Calculated properties

Task: estimate the r²SCAN result for Sc on Ga's site at the threading edge (a-type) dislocation in GaN (P63mc) (Burgers vector 1/3⟨11-20⟩, line along [0001], glide plane (1-100), core structure: 8 ring, one defect per 10.4 Å of line).
Answer: nearest-neighbour distance of Sc in the bulk, charge state 0 2.06 Å, Löwdin atomic charge on Sc in the bulk (q = 0) 1.21 e and defect-induced volume change upon relaxation in the bulk, charge 0 5.7 Å3